Simulation summary

* NbOI2-type NbOCl2 monolayer, biaxial strain ε = -1%, relaxation started from a polar configuration: DFT (PBEsol) (remark: not checked against measurements) lattice parameter along the metal-oxygen chain axis 3.830 Å, lattice parameter along the halogen-bridged axis 6.584 Å, distance between the top and bottom atomic planes 3.88 Å, metal dimerization, long minus short metal-metal distance across the halogen bridges 0.766 Å, in-plane 2D polarization 102 pC/m, metal-ion effective charge averaged over its polar off-centering 10.6 e
* NbOI2-type HfOF2 monolayer, optimized from a polar starting geometry: r2SCAN meta-GGA (remark: not checked against measurements; it has no polar well) lattice parameter along the metal-oxygen chain axis 3.933 Å, lattice parameter along the halogen-bridged axis 6.642 Å, distance between the top and bottom atomic planes 2.56 Å, metal dimerization, long minus short metal-metal distance across the halogen bridges 0.000 Å